Calculated properties

| Compound | Symmetry | System | Theory | Remark | Result |
|---|---|---|---|---|---|
| Al(CH$_{3}$)$_{2}$ on Al-terminated Al$_{3}$Ta(110) with 17.2 F atoms per nm² preadsorbed | - | 1.4 nm² cell | RPBE//rev-vdW-DF2 | the same calculation in rev-vdW-DF2 missed its lab check on clean surfaces; the surface itself rearranges; the layer rearranges into a lower form than its reference; may include a further rebuilding of the surface; the layer is metastable; it binds differently on the clean surface | ΔΔE_ads vs. clean surface (positive = weaker binding) -0.58 eV |
| an As dangling bond (backed by two Ga and one Al) with added F near the interface of Al2O3 on As-terminated GaAs(001) | - | 1.0 Å into the GaAs from interface 2, the lower As-terminated (001) face of GaAs against Al2O3 | HSE06 | one site in one model; the site was built around H, so may be tight; a lower structure may be missing; the passivant doesn't stay bonded at the defect; the defect moves or rebonds away from this site; not checked against measurements | F removal energy referenced to the free atom at E$_{F}$ = E$_{v}$ + E$_{g}$ of GaAs (positive if bound) 5.42 eV |
| HfO$_{2}$ (amorphous) contacted on both sides by Ti$_{3}$AlC(001) | - | La on Hf's site (2.7 Å into the amorphous HfO2 from the electrode's outer plane; nearest its centre are La at 0.0 Å, O at 2.3 Å and O at 2.3 Å) in a stack | PBEsol on r²SCAN geometries | atoms' shifts narrowly missed their lab check; one small model of the interface; the stack's own moments are left out | defect-induced initial-state O 1s binding-energy shift averaged over 2 atoms 2.3 Å from the defect center -0.32 eV; defect-induced initial-state O 1s CLS of a single atom at 2.4 Å from the centre of the defect -0.30 eV; defect-induced initial-state O 1s binding-energy shift for one atom 2.5 Å from the defect center (lower-valued of 2 site types at that distance) -0.34 eV; initial-state ΔBE(O 1s) due to the defect (single atom, higher ΔBE of 2 site types 2.5 Å from defect center) -0.27 eV; defect-induced initial-state O 1s CLS of a single atom at 3.1 Å from the centre of the defect 0.13 eV; defect-induced initial-state Al 2p CLS of a single atom at 3.2 Å from the centre of the defect 0.00 eV |
| Zr$_{2}$Al$_{2}$O$_{7}$ glass | - | reaction Zr-O + NH3 → Zr-NH2 + H-O of one molecule with one Zr-O bond, at one 2.17 Å bond picked for a low transition state, with the attacked Zr bonded to 7 O, and the leaving O to 1 Al and 2 Zr at angles of 99° and 138° to the bond | r²SCAN+rVV10 | a learned potential made the glass; rough, as the saddle's unstable mode wasn't resolved; the attacked bond doesn't fully break | zero-point energy (ZPE) contribution to the transition state energy, referenced to the isolated molecule and the empty glass 0.02 eV |
| Ga-doped monoclinic Hf$_{0.5}$Zr$_{0.5}$O$_{2}$ (P21/c) with Ga on 12.5% of cation sites and charge-compensating vacancies on 3.12% of O sites | - | clamped to the polar phase's (001) plane at -2% biaxial strain, in its own lowest orientation, one quasi-random Hf14Zr14Ga4O62 cell | HSE06 on r²SCAN+rVV10 geometries | not checked against measurements | energy relative to the polar orthorhombic Pca2_1 film -57.3 meV per formula unit |
| HfSiO4 | I41/amd | P on Si's site next to Ti on Hf's site, charge -1, spin 1, about Cs symmetry, nucleus: Ti with 7 O at 2.13 to 2.46 Å, part of the defect and with the most spin | PBEsol on HSE06 geometries | transition-metal guests' couplings missed their lab check; the orbital term is left out, and may be large | A$_{dip}$(⁴⁷Ti) (A∥ = A$_{iso}$ + 2A_dip) -6.11 MHz |
| substitutional nitrogen (N_O) near the interface in an amorphous Al$_{2}$O$_{3}$-on-In$_{3}$GaZn$_{2}$O$_{8}$ stack, both layers amorphous | - | 0.1 Å into the amorphous In3GaZn2O8 from interface 1, at a site bonded to 1 Al + 1 Ga + 1 In, Fermi level at the VBM of amorphous In3GaZn2O8, against N2 molecules and O2 molecules | r²SCAN | one site in one model; includes a wider rearrangement of the stack; not converged with the cell's size; an unsure charge correction; its depth differs with its charge; not checked against measurements | formation energy, charge state +4 0.19 eV |
| 2H-tungsten(IV) sulfide | - | defect pair of C incorporated on the S sublattice and C incorporated on the S sublattice, 2H polytype, at the measured lattice, charge 0, D3h symmetry, local vibrational mode: the 5th highest of 5, mostly of atoms other than the defect's C and C, in a phonon gap | r²SCAN | its lab check passed, but had no case like this | ω$_{harm}$ 210 cm-1; ω$_{harm}$ (both defect ¹²C → ¹³C) 210 cm-1 |
| elemental silicon | - | defect pair of In on a lattice site and In on a lattice site, net spin 0 μB at charge 0 and 1 μB at charge -1 | HISS | such values missed their lab check | FWHM at 0 K of the luminescence from electron capture by a centre of charge 0 0.15 eV; emission linewidth at 0 K for hole capture by the -1 charge state 0.14 eV |
| 4H-carborundum | - | defect pair of Si on the C site and Si on the C site, in its lowest form at each charge | DD-r²SCAN | not checked against measurements | minimum principal component of the elastic dipole tensor for q = 0 (positive = expansive) 41.4 eV; median of the three elastic dipole tensor eigenvalues for the defect with charge 0 (positive when the crystal tends to expand) 46.8 eV; largest principal value of the elastic dipole tensor in charge state 0 (positive for lattice expansion) 47.9 eV |
| gallium mononitride | - | defect pair of S incorporated on the N sublattice and Be incorporated on the Ga sublattice, charge 0, Cs symmetry, local vibrational mode: the highest of 5, in a phonon gap | RPBE at r²SCAN's lattice | its lab check passed, but had no case like this | ω$_{harm}$ 458 cm-1 |
| amorphous In-Ga-Zn oxide (In:Ga:Zn = 10:1:1) | - | Ga atom (neighbours O at 1.80, 1.87, 1.87 and 1.88 Å; nearest metal In at 3.09 Å; 2.67 Å from the defect) at interstitial H (charge +1; as a hydroxyl; nearest metals In at 2.6 Å, Ga at 2.7 Å, In at 2.7 Å, In at 3.3 Å and In at 3.4 Å) | HSE06 ΔSCF on r²SCAN geometries | not checked against measurements; a learned potential made the glass; includes a lasting rearrangement of the glass; without the cell's charged background, about 0.2 eV higher per unit of positive charge | Ga 2p core-level binding energy shift relative to the Ga average in the defect-free film 0.40 eV |